{"compound": "Sn2MgIn", "space_group": "Fm-3m", "method": "PET-OMAD-S (machine-learned potential)", "formation energy [eV/atom]": -0.02}
{"compound": "AuCuSn2", "space_group": "P3m1", "system": "ε_[0001] = +2%, uniaxial", "method": "r2SCAN", "density of states within about 0.4 eV of the Fermi level [states/eV per atom]": 0.322, "uniaxial stress, positive in tension [GPa]": 2.662}